Calculated properties

crystal, case, method, remark, Bader charge of Zn (ground state) [e], "Bader charge of Zn (with the core hole, counting its charge) [e]", range of the initial-state Zn 2p3/2 shifts over the like atoms (highest less lowest) [eV]
"fluorinated wurtzite ZnO(0001), with 5.6 bridging F per nm²", "surface Zn atom (bonded to 3 O and F; 1.2 Å below the adsorbate-free surface's top heavy atom; one of 4 alike) beside reacted acetic acid (split into C2H3O2 (on Zn) and H (on F)), surface concentration Γ = 0.92 nm⁻²", r²SCAN on r²SCAN+rVV10 geometries, the slab has an unscreened polarization field; other products may be lower, 1.32, 1.91, 0.44